rutile RuO₂, uniaxial [100] strain of +1.5%
functional: r2SCAN
average DOS within approximately ±0.2 eV of the Fermi level: 0.510 states/eV per atom
Drude plasma energy ħω_p averaged over directions: 3.448 eV
(ρλ)_avg over directions: 13.67 10⁻¹⁶ Ω m²
elastic strain energy: 0.732 meV per atom
longitudinal stress in uniaxial tension (+) or compression (−): 1.552 GPa
experiment: unstrained RuO2 (P42/mnm): plasma energy 5.22 eV (Drude term of Drude-Lorentz fit, bulk)